HSE06 gives tetragonal HgCu4 (I4/m, tetragonal) a ΔEf of 0.04 eV per atom. r2SCAN gives cubic VFeCoSi (F-43m, cubic) (on the lattice of VFeCoGa) a density of states N(E) averaged over approximately EF ± 0.2 eV of 0.311 states/eV per atom, a Fermi velocity averaged over the Fermi surface of 2.291 10⁵ m/s, a spin polarization around the Fermi energy of 87.05 % and a largest atomic spin magnetic moment of 1.253 Bohr magnetons. PBEsol gives cubic YCu4Ag (F-43m, cubic) a ΔEf of -0.24 eV per atom. LDA gives NiAu (P4/nmm) (at 2 GPa) a net magnetization of 0.22 Bohr magnetons per atom. SevenNet-0 (machine-learned potential) gives CaNiC (P42/mmc) a GH of 60.73 GPa, a Young's modulus (Voigt–Reuss–Hill average) of 156.2 GPa, a single-crystal elastic constant C11 of 399.6 GPa, a single-crystal elastic constant C12 of -6.34 GPa, a single-crystal elastic constant C13 of 48.88 GPa and a single-crystal elastic constant C33 of 169.8 GPa. HSE06 gives tetragonal PdPt3 (I4/mmm, tetragonal) (on the lattice of PdCu3) a lowest ω_opt(Γ) (< 0 if imaginary) of 140.1 1/cm. r2SCAN predicts that LaPdZnPb2 (I-4m2) has a density of states N(E) averaged over approximately EF ± 0.2 eV of 0.286 states/eV per atom. r2SCAN+SOC predicts that tetragonal CaLu2SbN (P4/mmm, tetragonal) (on the lattice of CaLa2SbN) has a density of states N(E) averaged over approximately EF ± 0.2 eV of 0.879 states/eV per atom.